DFT results

r2SCAN molecular dynamics gives the recoil ejection of HfF5 from the surface of rearranged form of amorphous HfO2 with F, then modified (added HF: 1.7 per nm²) (kick along the outward normal to the group HfF5 as a whole with ligands that it shared with its neighbours, which has 1 Hf-O and 4 F-Hf bonds to the surface and whose Hf lies 1.84 Å below the highest atom, 1.19 nm² cell at 0 K, one trajectory after a recoil of 10.25 eV, the departing fragment being the kicked atoms with any ligands that hung on them, less any that have broken away) (remark: may be off, as the trajectory didn't conserve energy well; a learned potential made the glass) a normal kinetic energy of the departing fragment at 221.8 fs of 1.05 eV, a normal kinetic energy of the departing fragment at 283.3 fs of 0.72 eV and a normal kinetic energy of the departing fragment at 355.3 fs of 0.57 eV. r2SCAN molecular dynamics predicts that the recoil ejection of SiF(OH) from the surface of α-cristobalite SiO₂(101) (4.9 F/nm²) with 0.6 HF/nm² added (kick along the outward normal to the group SiF(OH) as a whole, which has 2 Si-O bonds to the surface and whose Si lies 1.47 Å below the highest atom, 1.63 nm² cell at 0 K, one trajectory after a recoil of 17.18 eV, the departing fragment being the kicked atoms with any ligands that hung on them, less any that have broken away) has a normal kinetic energy of the departing fragment at 7.5 fs of 14.38 eV, a normal kinetic energy of the departing fragment at 16.77 fs of 9.27 eV, a normal kinetic energy of the departing fragment at 26.88 fs of 4.94 eV, a normal kinetic energy of the departing fragment at 44.05 fs of 1.26 eV and a normal kinetic energy of the departing fragment at 74.57 fs of 0.45 eV. r2SCAN molecular dynamics predicts that the recoil ejection of SiBr from the surface of H-capped Si(111) (one H per first-layer Si) functionalized with 5.2 Br per nm² by displacement of H (kick along the outward normal to the group SiBr as a whole, which has 3 Si-Si bonds to the surface and whose Si lies 2.23 Å below the highest atom, 1.15 nm² cell at 0 K, one trajectory after a recoil of 16.42 eV, the departing fragment being the kicked atoms with any ligands that hung on them, less any that have broken away) has a normal kinetic energy of the departing fragment at 9.63 fs of 15.55 eV, a normal kinetic energy of the departing fragment at 19.78 fs of 13.46 eV, a normal kinetic energy of the departing fragment at 30.3 fs of 11.27 eV, a normal kinetic energy of the departing fragment at 41.35 fs of 9.74 eV, a normal kinetic energy of the departing fragment at 54.94 fs of 8.55 eV and a normal kinetic energy of the departing fragment at 67.28 fs of 7.61 eV. r2SCAN molecular dynamics predicts that the recoil ejection of Zn from the surface of reconstructed amorphous InGaZnO₄ with OH, plus 3.4 HF per nm² (kick along the outward normal to the Zn atom, which has 3 Zn-O and 1 Zn-F bonds to the surface and lies 1.29 Å below the highest atom, 1.16 nm² cell at 0 K, one trajectory after a recoil of 10.38 eV, the departing fragment being the kicked atoms with any ligands that hung on them, less any that have broken away) (remark: may be off, as the trajectory didn't conserve energy well; a learned potential made the glass) has a normal kinetic energy of the departing fragment at 10.3 fs of 9.75 eV, a normal kinetic energy of the departing fragment at 19.3 fs of 8.72 eV, a normal kinetic energy of the departing fragment at 29.8 fs of 6.94 eV, a normal kinetic energy of the departing fragment at 41.8 fs of 4.54 eV, a normal kinetic energy of the departing fragment at 58.3 fs of 1.82 eV and a normal kinetic energy of the departing fragment at 104.82 fs of 0.08 eV.